First-principles data

Task: estimate the r2SCAN+rVV10 result for Tl2PuCl6 (space group C2/m).
Answer: nearest neighbours (Pu–Cl) 2.58 Å and nearest neighbours (Tl–Cl) 3.23 Å